β-Si3N4 (P63/m), P on Si's site next to a vacancy of N, charge -3, spin 1/2, on the N site with 3 Si at a mean 1.74 Å, about Cs symmetry, nucleus: N with 2 Si at 1.62 to 1.63 Å, 2.51 Å from the atom with the most spin, mean of 2 alike by PBEsol on HSE06 geometries (remark: its atoms moved far from the named sites) → ¹⁴N Fermi contact hyperfine constant 8.45 MHz, nitrogen-14 anisotropic hyperfine parameter (A∥ − a)/2 2.05 MHz, e²Qq/h (¹⁴N) 0.85 MHz, Voronoi spin population of the atom 0.044 electrons